crystal, space group, method, remark, ΔE_mix vs. Fm-3m ThN and Fm-3m YN [meV atom⁻¹]
YTh3N4, Pm-3m, PBEsol, doubtful, 16.05
YThN2, P4/mmm, AM05, doubtful: it includes the strain energy of another functional's geometry, 20.79